monoclinic ordered Sn0.25Si0.75 [#6], substitutional antimony on the tin site (site 3 of 3), 1-in-6 replacement / r2SCAN / lattice parameter a: 7.019 Å / lattice parameter b: 4.019 Å / lattice parameter c: 9.884 Å / ⟨d⟩ from the doped site to its 4 NNs: 2.667 Å / change in cell volume per atom: -0.274 %
monoclinic CuVO3 [#8] / PBEsol / lattice parameter a: 10.82 Å / lattice parameter b: 3.138 Å / lattice parameter c: 4.759 Å / density ρ: 3.611 g/cm3 / ⟨dNN⟩: 1.734 Å / β angle of the conventional unit cell: 112.4 deg
tetragonal Sr2Ir2GaSi [#99] / r2SCAN / lattice parameter a: 4.249 Å / lattice parameter c: 7.741 Å / density ρ: 7.813 g/cm3 / ⟨dNN⟩: 2.687 Å / average distance from Si to its 4 nearest neighbors: 2.397 Å
orthorhombic Cs2Li2ZrSe4 [#21], substitutional sulfur on the selenium site, 1-in-16 replacement / HSE06 / lattice parameter a: 6.387 Å / lattice parameter b: 14.38 Å / lattice parameter c: 6.367 Å / ⟨d⟩ from the doped site to its 3 NNs: 2.481 Å / change in cell volume per atom: -0.555 %
LaCoIr [Imma], Pt substituting for Co, 12.5% Pt / r2SCAN / lattice parameter a: 5.216 Å / lattice parameter b: 5.473 Å / lattice parameter c: 7.433 Å / ⟨d⟩ from the doped site to its 6 NNs: 2.723 Å / change in cell volume per atom: 1.468 %
monoclinic SrPbCdO2Cl2 [#8], substitutional bromine on the chlorine site (next to 2 Cd and 2 Sr), 1-in-8 replacement / HSE06 / lattice parameter a: 12.29 Å / lattice parameter b: 3.917 Å / lattice parameter c: 7.578 Å / ⟨d⟩ from the doped site to its 4 NNs: 3.154 Å / change in cell volume per atom: 1.190 %
trigonal silver indium selenide [#156] / r2SCAN / lattice parameter a: 4.317 Å / lattice parameter c: 7.034 Å
orthorhombic HfP2S6 [#43], substitutional germanium on the phosphorus site, 1-in-8 replacement / r2SCAN / lattice parameter a: 8.002 Å / lattice parameter b: 11.56 Å / lattice parameter c: 21.79 Å / ⟨d⟩ from the doped site to its 4 NNs: 2.243 Å / change in cell volume per atom: 0.975 %